Calculated properties

With r2SCAN+rVV10, we obtain for w-Al0.75Sc0.25N:Y with Y at 8.33% of cation sites (film orientation (0001), -3% biaxial strain, Al32Sc12Y4N48 simulation cell, one quasi-random structure) (remark: this method missed its lab check) an electromechanical coupling kt² of 8.2 %.
With LDA, we obtain for AlN (wurtzite), Zn content 8.33% and Zr content 8.33% of cation sites (film orientation (0001), +2% biaxial strain, Al40Zn4Zr4N48 simulation cell, one quasi-random structure) (remark: the same calculation in r2SCAN+rVV10 missed its lab check) an electromechanical coupling kt² of 17.3 %.